DFT results

At the r²SCAN-D4//PBE0-D3(BJ) level, the gas-phase reaction Sc(Me-amd)3 + H2O → Sc(OH)(Me-amd)2 + HMe-amd (Me-amd: N,N'-dimethylacetamidinato) (remark: not checked against measurements) shows a reaction enthalpy at 298 K of 12.4 kJ/mol.

According to PBE0-D3(BJ), the gas-phase reaction ZnHEt → Zn + C2H6 (remark: not checked against measurements) has a reaction enthalpy at 298 K of -46.0 kJ/mol and a reaction entropy at 298 K and 1 bar of 91 J/(mol K).

According to ωB97M-V//PBE0-D3(BJ), the gas-phase reaction Si(OMe)3(OiPr) → SiH(OMe)3 + Me2CO (remark: not checked against measurements) has a reaction enthalpy at 298 K of 172.7 kJ/mol, a Gibbs energy of reaction at 298 K and 1 bar of 115 kJ/mol, a Gibbs energy of reaction at 500 K and 1 bar of 75 kJ/mol and a Gibbs energy of reaction at 700 K and 1 bar of 35 kJ/mol.

According to ωB97M-V//ωB97X-D3(BJ), the gas-phase reaction HfI4 + Si(OH)(OSiH3)3 → Hf(OH)I3 + SiI(OSiH3)3 (second reactant: a molecular model of a lone silanol; surface modeled: silica) (remark: not checked against measurements) has a reaction enthalpy at 298 K of 23.4 kJ/mol, a Gibbs energy of reaction at 100 °C and 1 bar of 18.3 kJ/mol, a Gibbs energy of reaction at 200 °C and 1 bar of 16.1 kJ/mol, a Gibbs energy of reaction at 300 °C and 1 bar of 13.7 kJ/mol and a Gibbs energy of reaction at 400 °C and 1 bar of 11.2 kJ/mol.